Mn₅FeNi₄ (P4/m) by DFT (PBEsol) → cell volume per atom 11.6 Å³/atom
MgRuSi4 (Fmmm), neutral Si-on-Ru antisite, 24-atom cell by DFT (PBEsol) (remark: doubtful: it relaxed to a cell whose proportions differ from the given one's by over 8%) → electronic density of states near the Fermi level (within about 0.4 eV) 0.344 states/eV per atom
LaIrH₆ (R3̄m), Hf on the La site (HfLa), 1/4 substitution by HSE06 hybrid DFT → calculated maximum gap around the Fermi energy 2.046 eV, calculated gap between the highest occupied and lowest unoccupied levels 0.000 eV
Cd2Zn2S3Te (Pm), neutral Cd vacancy (next to 4 S), 32-atom cell, from the pure elements by r2SCAN+SOC (remark: doubtful: it includes the strain energy of another functional's geometry) → formation energy E_f 3.67 eV
HfZr₂MoN₄ (P3m1) by r2SCAN meta-GGA → length of lattice vector a 3.088 Å, c 11.03 Å
Zr₃TiSe₈ (R3̄m), two-dimensional (2D) nanosheet, 2 layers thick by rev-vdW-DF2 (remark: doubtful: the gap is so narrow that the bands may be crossed or inverted) → calculated smallest valence-to-conduction band gap at the same k-point 0.055 eV
full-Heusler MnCo₂Al, Ga on the Mn site (GaMn), 1/8 substitution by MACE-MPA-0 (machine-learned potential) → substitution energy E_sub -0.15 eV
Sr2MnO3F (P4/nmm), (100) surface, 5.7 Å film by optB88-vdW (remark: not the ground state) → electronic density of states near the Fermi level (within about 0.2 eV) 0.122 states/eV per atom, spin polarisation near the Fermi level 100 %, largest single-site spin moment (m_max) 3.514 μ_B
quartz (SiO₂) (P3₂21), Na on the Si site (NaSi), 1/9 substitution by TASK → M_tot per cell 0.999 μ_B, largest single-site spin moment (m_max) 0.430 μ_B
Fe₃Pd₁₃ (Amm2), neutral Pd-site vacancy (VPd) (site 4 of 7), supercell size: 32 atoms by r2SCAN meta-GGA → average outward movement of the atoms coordinating the defect site -0.040 Å, maximum change in position of a host atom 0.115 Å
NbSe₂ (P6₃/mmc), Sc on the Nb site (ScNb) (site 2 of 2), 1/12 substitution by HSE12 → electronic density of states near the Fermi level (within about 0.4 eV) 0.454 states/eV per atom
IrRh₂Pt (R3̄m), (101̄0) facet, t_film = 7.8 Å by HSE06 hybrid DFT (remark: doubtful: it includes the strain energy of another functional's geometry) → surface formation energy 2.59 J m-2